DFT results

Q: What does vdW-DF2 give for zinc-blende SnGe?
A: The volume is 33.9 Å³ per atom.